Simulation summary

We ran r²SCAN+D3(BJ)-ATM on the (101) surface of Sc5Ag4Zn [P4/mmm] (9.9 Å film) and found that its surface energy is 1.7 J/m2.

We ran r2SCAN on a CsCl-type ThSb(110) slab (slab thickness = 10.8 Å) and found that its surface energy is 0.8 J/m2.

We ran PBEsol on the (11-20) surface of Ru5RhPt2 [P3m1] (5.4 Å film) and found that its surface energy is 3.2 J/m2.

When a GeC(11-20) slab [P-6m2] (slab thickness = 4.8 Å) is calculated with PET-MAD-S 1.6 (machine-learned potential), the surface energy is 2.0 J/m2.

When a Ti6C5O(010) slab [C2/m] (slab thickness = 9.1 Å) is calculated with MACE-MPA-0 (machine-learned potential), the surface energy is 3.9 J/m2.

We ran SevenNet-0 (machine-learned potential) on a Zr4CoNi(100) slab [I422] (slab thickness = 12.7 Å) and found that its surface energy is 2.1 J/m2.

When a post-perovskite CaSnO3(110) slab (slab thickness = 12.0 Å) is calculated with LDA (remark: doubtful: it includes the strain energy of another functional's geometry), the surface energy is 1.7 J/m2.

When the (001) surface of Ag8Cu [P-1] (6.1 Å film) is calculated with EAM (force field), the surface energy is 1.1 J/m2.